orthorhombic lanthanum disulphide, V_S defect, 4c site at fractional coordinates (0.39, 0.25, 0.14), growth optimized for forming this defect by r2SCAN with HSE06 band edges -> E_form (EF at midgap) 0.74 eV
sillenite bismuth silicon oxide, N_O defect, Wyckoff position 8c at (0.2, 0.2, 0.2) by r2SCAN with HSE06 band edges (remark: further charges may be stable) -> (-/3+) charge transition level above the VBM 1.21 eV, (-/3+) charge transition level below the CBM 2.40 eV
corundum aluminum(III) oxide, vacancy-assisted diffusion of substitutional F on O sites, 3+ charge state by CCSD(T) embedded in RPA+ (remark: The guest and the vacancy have formal charges of one sign, so they may repel, and be kept together only by the definition; this method missed its lab check) -> 3D migration barrier 1.56 eV
Ba7Al4Ge9 (Fmm2), (010) surface, ending in 2 Ba over Ge and, on the other side, ending in Al over BaGe3 by r²SCAN -> surface energy averaged over both terminations 0.73 J/m², tensile surface stress averaged over both faces and all in-plane directions 0.7 N/m
trigonal InLiMo₃O₈ (P3m1), N_O defect, Wyckoff position 3d (0.5, 0.5, 0.32) by DD-RSH-CAM -> (0/+) charge transition level above the VBM 0.67 eV, (0/+) charge transition level below the CBM 2.47 eV, (-/0) charge transition level above the VBM 1.35 eV, (-/0) charge transition level below the CBM 1.78 eV
Ca3MgPd3 (Cmcm), (100) surface, ending in Ca3MgPd3 over Ca3MgPd3 by r²SCAN -> mean tensile surface stress (τ11 + τ22)/2 0.7 N/m
gamma-Si3N4 (Fd-3m), Si on N's site by r2SCAN with HSE06 band edges -> luminescence band width at 300 K for capture of a hole by the defect with charge -1 0.61 eV
monoclinic C₁₂H₁₆CuN₄O₄ (P2₁/c), (010) surface, outermost layer half a layer of H, subsurface H, H, H, O, CO, C, C₂H₃, C, N, CuC₂H₂N₂, N, C, C₂H₃, C, CO, O, H, H, H, 2 H and H by r2SCAN+rVV10 -> on-site magnetic moment μ of the outermost Cu atoms 0.69 Bohr magnetons